[LDA (VWN)] Ru2AgCu5 (P4/mmm, no. 123): density of states N(E) averaged over approximately E_F ± 0.2 eV = 0.576 states/eV per atom
[hybrid DFT (HSE06)] In4Cu4BiSb3 (P-43m, no. 215): bulk elastic modulus = 65 GPa
[r²SCAN+rVV10] Ti5Cu (Cmmm, no. 65): formation energy per atom = 0.0 eV per atom
[hybrid DFT (HSE06)] BeAg2GeTe3Se (P1, no. 1), biaxially strained by -1.5% in the (001) plane: unit-cell parameter a = 6.066 angstrom, unit-cell edge length b = 6.161 angstrom, cell parameter along the c axis = 7.150 angstrom, volumetric mass density = 5.848 g/cm^3, ⟨d_NN⟩ = 2.441 angstrom, minimum first-shell distance around Ag = 2.655 angstrom
[r²SCAN+rVV10] Ti2Pt (I4/mmm, no. 139): density of states N(E) averaged over approximately E_F ± 0.2 eV = 0.536 states/eV per atom, average electron speed at the Fermi level = 5.249 10⁵ m/s
[vdW-DF2] L1₂-ordered Pd3Ag (remark: without LO-TO splitting): highest Γ-point phonon frequency = 172 cm^-1
[DFT (r2SCAN)] Ag2InGaTe4 (I-4, no. 82) (remark: without LO-TO splitting): highest Γ-point phonon frequency = 194 cm^-1
[DFT (LDA)] CsHF (C2/m, no. 12), +0.75% uniaxial strain parallel to [100] (remark: doubtful: it relaxed to a cell whose proportions differ from the given one's by over 8%): energy relative to the unstrained structure = 0.231 meV/atom, stress along the uniaxial loading direction (positive for tension) = 0.420 GPa